DFT results

r²SCAN+U gives Li6Ni9(PO4)8 in P-1 a formation enthalpy of -2.14 eV/atom.

r²SCAN predicts that SrCo2O4 in Pmmn has a total magnetic moment per atom of 0.00 Bohr magnetons per atom.

r²SCAN gives LaNi2Ga5 in Immm a formation enthalpy of -0.56 eV/atom.

r²SCAN predicts that Sr3Cu8Sn4(10-11) surface in P63mc has a surface energy γ of 0.85 J m-2.

r²SCAN, against HSE06's band edges gives a Ga-for-Sn substitution in ordered MgSn0.5Ge0.5P2 in I-4 a donor ionisation energy (E_C − E_D) of 2.10 eV, a defect acceptor level above the valence band edge of 0.17 eV and a depth of the deepest CTL from the closest band edge of 0.17 eV.

r²SCAN gives Li5ScO4 in P2/m a total magnetic moment per atom of 0.00 Bohr magnetons per atom.

py-sc-fermi, on r²SCAN's energies with HSE06's band edges predicts that Zn2SiO4 in I-42d has a base-10 logarithm of the conduction-band electron concentration (cm⁻³) at T = 300 K of 14.4, a Fermi level position below the conduction band minimum at 300 K of 0.26 eV and a log₁₀ N_D (dissolved donors, cm⁻³) of 16.6.

RPBE gives the (110) surface of Er2CuAl in P4/mmm an E_ads(N) from RPBE of -1.59 eV.